formula; symmetry; case; method; magnesium atoms accommodated per host formula unit
TiSe3; P21/m; element: Mg; the filling of voids (a learned potential's choice of filling); 1